First-principles data

| formula | space group | case | method | remark | result |
|---|---|---|---|---|---|
| weberite-type Ag₂O₇Te₂ | - | - | N12 | - | density of states within about 0.4 eV of the Fermi energy 0.324 states/eV per atom |
| tetragonal Ag₄Si | P-42₁c, no. 114 | (001) facet, film 8.6 angstroms in thickness | HSEsol | doubtful: it includes the strain energy of another functional's geometry | surface energy per unit area 1.28 J m-2 |
| cubic Ge₆Ni₇Zr₄ | Im-3m, no. 229 | gallium on the germanium site, 1-in-12 replacement | PBEsol | - | substitution energy 0.22 eV |
| monoclinic Al₇As₆P | Cm, no. 8 | germanium on the arsenic site (site 6 of 6), 1-in-18 replacement | r2SCAN+SOC | - | substitution energy 2.26 eV |